DFT results

[GGA-PBE] B1 N1 (space group Fm3̄m, No. 225): calculated band gap = 1.15 eV [experimental value: B1 N1 (phase not stated): band gap 6.0 eV]
[r²SCAN] rocksalt HfN (space group Fm3̄m, No. 225), 12 GPa: calculated band gap = 0.00 eV [experimental value: HfN (Fm-3m) at ambient pressure: band gap 0 eV (a metal, no gap)]